{"formula": "Co₄InTl", "sg": "P6̄m2", "xc": "DFT (LDA)", "a [angstrom]": 4.277, "unit-cell edge length c [angstrom]": 5.030, "density [g/cc]": 11.57, "mean nearest-neighbour (NN) spacing [angstrom]": 2.462, "shortest Co–X distance (X in the first shell) [angstrom]": 2.447, "distance from Co to its farthest first-shell neighbor [angstrom]": 2.786}
{"formula": "FeCoPd", "sg": "P3m1", "xc": "EAM (force field)", "volume [A^3/atom]": 12.7}
{"formula": "MnFePd₃Pt₃", "sg": "Amm2", "case": "fixed MnFePd₃Ni₃ cell", "xc": "optB88-vdW", "net magnetization [μB/atom]": 1.03}
{"formula": "ordered In₀.₅Al₀.₅N", "sg": "R3m", "case": "under 8 GPa pressure", "xc": "DFT (PBE)", "volume [A^3/atom]": 12.6}
{"formula": "WMoN2", "sg": "P63/mmc", "case": "+1.5% uniaxial strain along [0001]", "xc": "WC", "density of states N(E) averaged over approximately EF ± 0.2 eV [states/eV per atom]": 0.376}
{"formula": "FeSe (ferrous selenide)", "case": "nanosheet, uniaxially strained by -1% along a shortest lattice vector", "xc": "DFT (LDA)", "remark": "doubtful", "density of states N(E) averaged over approximately EF ± 0.2 eV [states/eV per atom]": 0.664, "energy difference ΔE with respect to the unstrained lattice [meV atom⁻¹]": 0.500, "2D uniaxial stress σ (positive in tension) [N/m]": -0.543}
{"formula": "mohite (dicopper tin trisulfide)", "xc": "PBEsol0", "remark": "doubtful: the step to a band edge, which was taken from another method's bands, may not hold here", "calculated direct band gap [eV]": 0.993}
{"formula": "AlGeSiO6", "sg": "P2", "case": "+1.6% biaxial strain in the (001) plane, other dimensions held", "xc": "DFT (LDA)", "density of states N(E) averaged over approximately EF ± 0.2 eV [states/eV per atom]": 0.750, "direction-averaged in-plane stress σip (positive for tension) [GPa]": 3.346}
{"formula": "TiO₂ (titanium(IV) oxide)", "sg": "P3₂21", "case": "+2.4% biaxial strain parallel to (112̄0)", "xc": "DFT (r2SCAN)", "remark": "doubtful", "hole effective mass (harmonic mean over directions) [mₑ]": 1.722, "measured": "unstrained TiO2 (anatase, I41/amd): hole mass = 0.8 m_e (298 K)"}
{"formula": "ordered Hf₀.₂₅Zr₀.₅Ti₀.₂₅O₂", "sg": "Cmm2", "xc": "PET-MAD-S 1.6+D3(BJ) (machine-learned potential)", "volume [A^3/atom]": 12.1}
{"formula": "KBiF₆ (potassium hexafluorobismuthate(V))", "sg": "P4₂/mcm", "xc": "DFT (PBEsol)", "a [angstrom]": 5.406, "unit-cell edge length c [angstrom]": 9.767, "density [g/cc]": 4.213, "mean nearest-neighbour (NN) spacing [angstrom]": 2.090}
{"formula": "RbI", "sg": "P63/mmc", "case": "at 1 GPa, started as P63/mmc", "xc": "DFT (PBE)", "K0 [GPa]": 14, "measured": "RbI (Fm-3m) at ambient pressure: bulk modulus = 10.6 GPa (300 K)"}